First-principles data

At the DFT-r2SCAN level, a Ga atom (bonded to 5 O; to 4 O without the defect; 3.41 Å from the defect) at an O vacancy (charge +2; the missing O was bonded to 3 Ga; nearest metals Ga at 1.8 Å, Ga at 2.1 Å, Ga at 2.4 Å, Ga at 2.8 Å and Ga at 3.3 Å) in amorphous Ga2O3 (remark: not checked against measurements; a learned potential made the glass; the structure isn't a minimum in HSE06; includes a lasting rearrangement of the glass; without the cell's charged background, about 0.2 eV higher per unit of positive charge; with the core hole its sign may differ) shows a ΔEB(Ga 1s, initial state) with respect to the pristine-film Ga average of -0.24 eV and an initial-state gallium 1s core-electron binding energy minus that of the same atom without the defect of -0.30 eV.

At the DFT-r2SCAN level, H at an interstitial site in zinc-blende ZnSe (charge -1, C2v symmetry, local vibrational mode: the 3rd highest of 3, a bend or wag of H across its bonds to Zn and Zn) (remark: the structure may be metastable in r2SCAN) shows a Δω_harm (H→D at the defect) of -216.7 1/cm and a ratio of harmonic wavenumbers before and after replacing the H atom in the defect with deuterium of 1.405.

According to DFT-PBEsol, Ag3Sn (space group Pmmn) (D0a structure, axes b < c < a, in shear on (001) along [010], other stresses relaxed) (remark: the same calculation in r2SCAN missed its lab check) has an ideal shear strength (first maximum of the true stress) of 2.78 GPa.

At the DFT-HSE06 level, B on Si's site next to Hf on Si's site in β-Si3N4 (space group P63/m) (in its lowest form at each charge) (remark: not checked against measurements) shows an acceptor ionization energy (0/-) of 0.90 eV, a dε(0/-1)/dP, referenced to the VBM of 3 meV/GPa and a pressure coefficient of EC − ε(0/-1) of 11 meV/GPa.